* Ti3Ir2Zn2 in Cmmm: r2SCAN Ti 3d orbital occupancy per atom 3.0, DOS-weighted average of E − EF over occupied Ti 3d states -1.97 eV, Ir 5d orbital occupancy per atom 8.0, DOS-weighted average of E − EF over occupied Ir 5d states -3.16 eV, Zn 3d orbital occupancy per atom 9.9, DOS-weighted average of E − EF over occupied Zn 3d states -7.54 eV